| Formula | Space group | Theory | Result |
|---|---|---|---|
| Sn2Pt3Ni3 | Pmmm, no. 47 | DFT (r2SCAN) | Ni-3d N(EF) per eV per Ni atom 0.57; Pt-5d N(EF) per eV per Pt atom 0.25; Sn-5s N(EF) per eV per Sn atom 0.002; Sn-5p N(EF) per eV per Sn atom 0.066 |
| BiPd6Li | P4/mmm, no. 123 | DFT (r2SCAN) | Pd-4d N(EF) per eV per Pd atom 0.68; Bi-6s N(EF) per eV per Bi atom 0.007; Bi-6p N(EF) per eV per Bi atom 0.17 |
| AlZn2Cu7La2 | P2/m, no. 10 | DFT (r2SCAN) | La-5d N(EF) per eV per La atom 1.20; La-4f N(EF) per eV per La atom 0.087; Cu-3d N(EF) per eV per Cu atom 0.11; Zn-3d N(EF) per eV per Zn atom 0.012; Al-3p N(EF) per eV per Al atom 0.45 |
| Al5NiFe | Amm2, no. 38 | DFT (r2SCAN) | Fe-3d N(EF) per eV per Fe atom 0.58; Ni-3d N(EF) per eV per Ni atom 0.14; Al-3p N(EF) per eV per Al atom 0.090 |